orthorhombic ZrGe (Cmcm), -3% biaxial strain in the (001) plane
functional: PET-OMAD-S (machine-learned potential)
lowest zone-center optical phonon frequency (negative if imaginary): 116.4 cm⁻¹

tetragonal CdAg2GeS4 (I-4), +1.5% biaxial strain in the (001) plane
functional: GGA-PBEsol
lowest zone-center optical phonon frequency (negative if imaginary): 27.70 cm⁻¹

hexagonal Co2Si (P-62m)
functional: r2SCAN meta-GGA
lowest zone-center optical phonon frequency (negative if imaginary): 133.8 cm⁻¹

orthorhombic Al2CuZnPt4 (Cmmm)
functional: GGA-PBEsol
lowest zone-center optical phonon frequency (negative if imaginary): 17.22 cm⁻¹

tetragonal GaHf2Ti (P4/mmm)
functional: GGA-PBEsol
lowest zone-center optical phonon frequency (negative if imaginary): 127.5 cm⁻¹
phonon resistivity ρph perpendicular to c at T = 300 K: 33.62 uOhm cm
phonon-limited electrical resistivity ρc at 300 K: 34.09 uOhm cm
electron-phonon interaction constant lambda: 0.419
average distance an electron travels between collisions at 300 K: 4.009 nm

monoclinic Sr2GeO4 (P21/m), at 4 GPa
functional: r2SCAN meta-GGA
lowest zone-center optical phonon frequency (negative if imaginary): 19.04 cm⁻¹
mean electronic dielectric constant ε∞: 3.157
mean long-wavelength refractive index: 1.777

ramsdellite TiO2 (Pnma), -1.2% biaxial strain in the (100) plane
functional: GGA-PBEsol
lowest zone-center optical phonon frequency (negative if imaginary): 46.80 cm⁻¹
mean electronic dielectric constant ε∞: 6.339
mean long-wavelength refractive index: 2.518
experimental value: unstrained TiO2 (anatase, I41/amd): refractive index 2.55 (visible); unstrained TiO2 (rutile, P42/mnm): electronic permittivity 7.37 (weighted mean over directions)

Ru2RhAl3 (Cmmm), on the lattice of Ru2NiAl3
functional: GGA-PBEsol
lowest zone-center optical phonon frequency (negative if imaginary): 137.7 cm⁻¹

cubic CuCo2Nb (Fm-3m), +0.75% biaxial strain in the (001) plane
functional: HSE06 hybrid DFT
lowest zone-center optical phonon frequency (negative if imaginary): 206.4 cm⁻¹

Sr2TaNbF14 (Pm)
functional: r2SCAN meta-GGA
lowest zone-center optical phonon frequency (negative if imaginary): 45.28 cm⁻¹
mean electronic dielectric constant ε∞: 2.434
mean long-wavelength refractive index: 1.560

trigonal AlGa5PAs5 (P3m1)
functional: PET-OMat-S (machine-learned potential)
lowest zone-center optical phonon frequency (negative if imaginary): 37.47 cm⁻¹
average κL at 300 K: 25.49 W m-1 K-1
in-plane (⊥ c) lattice thermal conductivity at 300 K: 28.47 W m-1 K-1
c-axis phonon thermal conductivity κph at T = 300 K: 19.53 W m-1 K-1
isotopically pure lattice thermal conductivity κ_pure at 300 K, averaged over x, y and z: 25.90 W m-1 K-1

cubic ZnPtHfMg (F-43m), at 5 GPa
functional: SevenNet-l3i5 (machine-learned potential)
lowest zone-center optical phonon frequency (negative if imaginary): 65.72 cm⁻¹